DFT results

Crystal, Space group, System, Method, Remark, Vacuum work function [eV]
La2SbTe3, P4/nmm, "(100) surface, 6.6 Å film", DFT-LDA, -, 4.38
HfIn₂O₅, -, "(001) film, about 11 Å thick (on the ordered crystal's own axes), with V for the outermost In", DFT (PBEsol), -, 3.87
Fe₈Si (1 1 0) surface, I4/mmm, 10.3 Å film, rMS-RPBEl, -, 4.68
Hf₂SSe₅Ta, -, sheet, HSE12s, doubtful, 4.96
GeSbTa, -, "(100) film, about 7 Å thick (on the ordered crystal's own axes), with V for the outermost Ta", DFT-LDA, -, 4.74
TiMnSb, P4/nmm, "(100) surface, 4.1 Å film", DFT (PBEsol), -, 4.06
CGe₂Mn₂Zr₂ (1 0 0) surface, I4/mmm, 9.5 Å film, r2SCAN meta-GGA, -, 4.00
AlIr₄ (1 0 1) surface, I4/m, 9.7 Å film, r2SCAN+SOC, -, 4.92
PdCu5Zn6, Cmmm, "(010) surface, 17.2 Å film", HSE06 hybrid DFT, -, 4.33
Rh₂Ta, -, "(001) film, about 12 Å thick, with Co for the outermost Rh", DFT (PBEsol), -, 4.02
GaNi₂Y (112̄0) surface, R3̄m, 12.3 Å film, rev-vdW-DF2, -, 4.32
RuH, Fm-3m, "(110) surface, 5.6 Å film", r2SCAN meta-GGA, -, 4.44
Bi₂Ni₃Te₂, -, "(001) film, about 12 Å thick (on the ordered crystal's own axes), with P for the outermost Bi", r2SCAN meta-GGA, -, 4.80
Rh₂Ti₂Y (1 0 0) surface, I4/mmm, 4.2 Å film, HSE06 hybrid DFT, -, 3.82
Pt2Cu3Al2, R3m, "(11-20) surface, 5.5 Å film", HSE06 hybrid DFT, -, 4.43
PdNi4S8, F-43m, "(001) surface, 9.4 Å film", HSE06 hybrid DFT, -, 5.73